First-principles data

GaN(10$\bar{1}$0) with one OH on each top Ga and one H on each top N, after 6.1 OH per nm² are replaced by F, reaction OH(surface) + 1/2 F2(g) → F(surface) + 1/2 O2(g) + 1/2 H2(g), 0.99 nm² slab cell by HSE06//r²SCAN+rVV10 (remark: not checked against measurements) => mean reaction energy (from zero up to this coverage) -0.57 eV